a single Mo adatom on Cu(100) with Cr in a quarter of its top layer
functional: PBEsol
remark: functionals disagree on its spin; the added element's arrangement is assumed
energy change on exchange with a surface atom: -0.075 eV

Cu adatom on Au(100)
functional: r2SCAN+rVV10
energy change on exchange with a surface atom: 0.050 eV

isolated Co adatom on Mo(110) with 25% Pd in the top layer
functional: r2SCAN+rVV10
remark: functionals disagree on its spin; the added element's arrangement is assumed
energy change on exchange with a surface atom: -0.808 eV